Calculated properties

- Cu with native oxide, represented by Cu₂O(100) bearing 5.6 bridging OH/nm², compared to a-SiO₂ bearing 4.1 OH/nm², initial uptake of MoOF4 with no inhibitor, under 10 Pa of precursor: transition-state theory on rev-vdW-DF2//r2SCAN+rVV10 (no better than guessing on published processes) (remark: this method missed its lab check on sticking probabilities; first steps on ideal surfaces, not a film's selectivity; one patch of a glass that a learned potential made; the slab has a lower form; this approach missed its lab check on selectivity) decades of uptake selectivity, oxidised Cu over SiO₂, at 250 °C 0.6, decades of uptake selectivity, oxidised Cu over SiO₂, at 400 °C 1.0, decades of uptake selectivity, oxidised Cu over SiO₂, at 550 °C 1.0